ordered Cd0.25Zn0.75O (space group #156) by PBE+D3 → elastic constant C33 197.3 GPa, elastic constant C44 24.97 GPa, Poisson's ratio (Hill average) 0.381, longitudinal speed of sound in a polycrystal 5.125 km/s, transverse speed of sound in a polycrystal 2.246 km/s, elastic Debye temperature 319.1 K
cubic CuO4Rh2 by DFT (PBEsol) → lattice constant a 8.479 Å, density 7.265 g/cm³, mean distance to the nearest neighbour 2.006 Å
In7Nb (space group #229) by DFT (PBE) → volume 24.2 Å³ per atom
AuCuSn2 (space group #58), ε_[010] = -2%, uniaxial by r2SCAN meta-GGA → longest distance from Cu to its first shell of neighbours 2.865 Å
Ta5Cr3Al2C6 (space group P3m1), +1.5% biaxial strain in the (0001) plane by PET-OMat-S (machine-learned potential) → volume 12.2 Å³ per atom
Co2Gd4In5 (space group #10) by PBE+U → formation energy -0.35 eV per atom
15R-SZn, initialized in form 2 of R3m by PET-OMAD-S (machine-learned potential) → energy relative to the R3m (form 1) structure 0.15 meV/atom
Ca3Sb4Zn4 (space group #71) by PET-OMAD-S (machine-learned potential) → formation energy -0.48 eV per atom